## (0 0 1)-oriented CrRu3 surface (No. 59), 4.6 Å film
r²SCAN results
average distance from each atom to its closest neighbor: 2.484 angstrom
distance between the top and bottom atomic planes of the slab: 2.839 angstrom
minimum interatomic distance: 2.467 angstrom

## (0 0 1)-oriented orthorhombic iron tetraboride surface, 9.0 Å film
LDA results
DOS within ~0.2 eV of EF: 0.267 states/eV per atom
near-EF spin polarization: -8.29 %
max. atomic spin moment ms: 0.889 Bohr magnetons

## (0 1 0)-oriented Y2PtSi surface (No. 38), 5.9 Å film
rev-vdW-DF2 results
DOS within ~0.2 eV of EF: 0.987 states/eV per atom

## Nb2MoGa2 (P4/mbm), (100) surface, 13.5 Å film
r²SCAN results
work function φ: 4.29 eV

## LiPVO4F (No. 2), vanadium-site Mo (site 1 of 2), 16.7% Mo
HSE06 results
theoretical largest gap near EF: 2.224 eV
theoretical E_LUMO − E_HOMO: 2.224 eV
net μ_spin per cell: 13 Bohr magnetons

## Ta2Mo2S7Se (No. 8)
r2SCAN+D3(BJ) results
volume per atom: 19.0 Å³/atom

## (1 1 0)-oriented In8Se surface (No. 139), 16.0 Å film
vdW-DF3-opt2 results
remark: doubtful: it includes the strain energy of another functional's geometry
surface energy σ: 0.42 J m⁻²

## stannite-type copper cadmium tin selenide
HSE06 results
remark: doubtful
theoretical largest gap near EF: 0.695 eV
lab value: band gap 0.9 eV

## Zn2Si2P3As (C2)
HSE06 results
theoretical largest gap near EF: 1.917 eV
theoretical E_LUMO − E_HOMO: 1.917 eV

## CsRbAs3 (No. 69)
PBEsol results
mh* (harmonic average over directions): 0.466 mₑ

## MgCd3Sn2O8 (Pm)
r2SCAN+D3(BJ)-ATM results
static dielectric constant ε0: 13.7

## MoGe2 (P6222)
r²SCAN results
D_calc: 8.876 g/cm3
average distance from each atom to its closest neighbor: 2.647 angstrom
unit-cell edge length a: 4.807 angstrom
c: 6.764 angstrom
average distance between Ge and its 10 nearest neighbours: 2.724 angstrom
lab value: MoGe2 (β, MoSi2 type, I4/mmm): density 8.91 g/cm³ (calculated from X-ray cell)

## CdMg3ZnO5 (No. 1)
r²SCAN results
heat of formation: -2.30 eV per atom

## Tl3NbS4 (I-43m)
HISS results
theoretical largest gap near EF: 3.401 eV
theoretical E_LUMO − E_HOMO: 3.401 eV
lab value: optical gap 2.5 eV (optical transmittance edge)

## CaInVF6 (P312)
CAM-B3LYP results
remark: doubtful
theoretical largest gap near EF: 6.601 eV

## SnSe (tin monoselenide) (No. 11)
PET-MAD-S 1.6 (machine-learned potential) results
remark: doubtful: it includes the strain energy of another functional's geometry
heat of formation: -0.44 eV per atom
lab value: SnSe (Pnma): formation enthalpy -94.1 kJ/mol (298 K)